DFT results

r2SCAN ΔSCF on r2SCAN+rVV10 geometries run on Mo(110) with half a monolayer of O adsorbed at three-fold hollows in a (2×1) pattern, surface Mo atom (bonded to O and 10 Mo, and to O of the adsorbate; 1.1 Å below the adsorbate-free surface's top heavy atom) beside intact adsorbed CF3COOH, surface coverage 0.89 nm⁻² (remark: its lab check passed, but had no case like this; at best metastable, as a reacted form is lower) finished: Mo 3d5/2 BE (vs. E_F, one-point calibration to experiment) = 228.23 eV, ΔE_B(Mo 3d5/2) relative to the substrate line = 0.34 eV, initial-state Mo 3d5/2 chemical shift referenced to the substrate signal = 0.48 eV, final-state component of the Mo 3d5/2 CLS (referenced to the substrate line) = -0.14 eV